DFT results

According to r2SCAN, Sc3Pd2Au3 (space group P-62m) has a N_3d(EF) of Sc in states/(eV·Sc atom) of 1.06, a N_4d(EF) of Pd in states/(eV·Pd atom) of 0.11 and a N_5d(EF) of Au in states/(eV·Au atom) of 0.077.
According to r2SCAN, Ag₂Al₃Zn₄ (space group C2/m) has a N_4d(EF) of Ag in states/(eV·Ag atom) of 0.049, a N_3d(EF) of Zn in states/(eV·Zn atom) of 0.010 and a N_3p(EF) of Al in states/(eV·Al atom) of 0.27.
At the r2SCAN level, La₂PdPt (space group Amm2) shows a N_5d(EF) of La in states/(eV·La atom) of 0.91, a N_4f(EF) of La in states/(eV·La atom) of 0.094, a N_4d(EF) of Pd in states/(eV·Pd atom) of 0.095 and a N_5d(EF) of Pt in states/(eV·Pt atom) of 0.12.
According to r2SCAN, Mg2Pt4Ga3 (space group Cmce) has a N_5d(EF) of Pt in states/(eV·Pt atom) of 0.21, a N_4s(EF) of Ga in states/(eV·Ga atom) of 0.073 and a N_4p(EF) of Ga in states/(eV·Ga atom) of 0.36.
At the r2SCAN level, Mg2PtGe (space group P21/m) shows a N_5d(EF) of Pt in states/(eV·Pt atom) of 0.24, a N_4s(EF) of Ge in states/(eV·Ge atom) of 0.045 and a N_4p(EF) of Ge in states/(eV·Ge atom) of 0.66.
According to r2SCAN, CuNiZr (space group I4mm) has a N_4d(EF) of Zr in states/(eV·Zr atom) of 0.57, a N_3d(EF) of Ni in states/(eV·Ni atom) of 0.31 and a N_3d(EF) of Cu in states/(eV·Cu atom) of 0.044.
At the r2SCAN level, NbWZr (space group Imma) shows a N_4d(EF) of Zr in states/(eV·Zr atom) of 1.01, a N_4d(EF) of Nb in states/(eV·Nb atom) of 0.93 and a N_5d(EF) of W in states/(eV·W atom) of 0.55.
At the r2SCAN level, Ba₃GaZn₃ (space group C2/m) shows a N_5d(EF) of Ba in states/(eV·Ba atom) of 0.88, a N_3d(EF) of Zn in states/(eV·Zn atom) of 0.008, a N_4s(EF) of Ga in states/(eV·Ga atom) of 0.025 and a N_4p(EF) of Ga in states/(eV·Ga atom) of 0.72.
At the r2SCAN level, F₉Hg₂LiRb₃ (space group P3̄m1) shows a N_5d(EF) of Hg in states/(eV·Hg atom) of 0.39 and a N_2p(EF) of F in states/(eV·F atom) of 0.17.
According to r2SCAN, Ba₃Ir₂Zn₇ (space group I4/mmm) has a N_5d(EF) of Ba in states/(eV·Ba atom) of 0.61, a N_5d(EF) of Ir in states/(eV·Ir atom) of 0.17 and a N_3d(EF) of Zn in states/(eV·Zn atom) of 0.006.
According to r2SCAN+rVV10, LaCeCu2Bi2Sb2 (space group P4mm) has a N_6p(EF) of Bi in states/(eV·Bi atom) of 0.33, a N_5s(EF) of Sb in states/(eV·Sb atom) of 0.005 and a N_5p(EF) of Sb in states/(eV·Sb atom) of 0.31.
At the r2SCAN level, Co₄IrNi₁₅ (space group P4/mmm) shows a N_3d(EF) of Co in states/(eV·Co atom) of 1.07, a N_3d(EF) of Ni in states/(eV·Ni atom) of 0.94 and a N_5d(EF) of Ir in states/(eV·Ir atom) of 0.91.